Simulation summary

Compound; Symmetry; Case; Theory; Remark; Result
NiRuY2; P4/mmm, No. 123; -; rev-vdW-DF2; doubtful; Fermi velocity averaged over the Fermi surface 4.009 10⁵ m/s
Ni2CuGa; P4/mmm; on the lattice of Pt2CuGa; r2SCAN+rVV10; doubtful; Fermi velocity averaged over the Fermi surface 3.291 10⁵ m/s
Cd3Cu; Pmm2; on the lattice of Ag3Cu; DFT-LDA; doubtful; Fermi velocity averaged over the Fermi surface 13.24 10⁵ m/s
Zr2NiIn; P4/mmm; -; r2SCAN meta-GGA; -; Fermi velocity averaged over the Fermi surface 2.991 10⁵ m/s
ordered Al0.5Ga0.5; P-6m2, No. 187; -; HSE06 hybrid DFT; doubtful; Fermi velocity averaged over the Fermi surface 17.32 10⁵ m/s
AuPAs; P3m1; -; DFT-LDA; doubtful; Fermi velocity averaged over the Fermi surface 9.856 10⁵ m/s
platinum digermanide; Fm-3m, No. 225; fixed PtSn2 cell; HSE03; doubtful; Fermi velocity averaged over the Fermi surface 8.442 10⁵ m/s
CuLa; R-3m, No. 166; fixed SrCu cell; DFT (PBEsol); doubtful; "Fermi velocity averaged over the Fermi surface 2.577 10⁵ m/s; direction-averaged Drude plasma frequency 2.558 eV; intraband plasma energy for polarisation parallel to the basal plane 2.782 eV"
Cu3Li; Pmm2, No. 25; fixed PdCu3 cell; optB88-vdW; doubtful; Fermi velocity averaged over the Fermi surface 8.659 10⁵ m/s
AlZr; Cmcm, No. 63; fixed ZrSi cell; HSE06 hybrid DFT; doubtful; Fermi velocity averaged over the Fermi surface 5.098 10⁵ m/s
Au3Ni; P4/mmm, No. 123; -; HSE06 hybrid DFT; doubtful; Fermi velocity averaged over the Fermi surface 8.200 10⁵ m/s
BaPt3; R-3m; -; HSE06 hybrid DFT; doubtful; Fermi velocity averaged over the Fermi surface 8.043 10⁵ m/s
ordered MgGe0.5Si0.5; Amm2, No. 38; -; DFT-LDA; doubtful; Fermi velocity averaged over the Fermi surface 7.567 10⁵ m/s
Ag3Ru; P-6m2, No. 187; -; DFT (PBEsol); doubtful; "Fermi velocity averaged over the Fermi surface 4.434 10⁵ m/s; highest spin magnetic moment among all atomic sites 0.561 Bohr magnetons"
Ti3Au; I4/mmm; -; OFR2; doubtful; Fermi velocity averaged over the Fermi surface 1.835 10⁵ m/s
PtSb2; Fm-3m; -; HSE12s+SOC; doubtful; Fermi velocity averaged over the Fermi surface 6.848 10⁵ m/s
Hf2TaN; Cmmm; -; LDA (VWN); doubtful; Fermi velocity averaged over the Fermi surface 3.875 10⁵ m/s
TlAs; P4/nmm, No. 129; -; MS-PBEl; -; Fermi velocity averaged over the Fermi surface 6.013 10⁵ m/s
PdAu; I41/amd, No. 141; -; r2SCAN meta-GGA; doubtful; Fermi velocity averaged over the Fermi surface 3.647 10⁵ m/s
MgZr3; I4/mmm; +1.5% biaxial strain in the (001) plane, other dimensions held; HSE06 hybrid DFT; doubtful; Fermi velocity averaged over the Fermi surface 2.695 10⁵ m/s
InAuAg2; R3m, No. 160; fixed Ag2ZnIn cell; PBEsol+D3; doubtful; Fermi velocity averaged over the Fermi surface 10.18 10⁵ m/s
GaPtCaBa; R3m, No. 160; -; DFT (PBEsol); doubtful; Fermi velocity averaged over the Fermi surface 3.204 10⁵ m/s
SnAs; P63/mmc; -; DFT (PBEsol); doubtful; Fermi velocity averaged over the Fermi surface 9.566 10⁵ m/s
MoGeO2; R-3m; -3% uniaxial strain along [11-20], other dimensions held; HSE06 hybrid DFT; -; "Fermi velocity averaged over the Fermi surface 7.198 10⁵ m/s; uniaxial tensile stress (negative in compression) -9.450 GPa"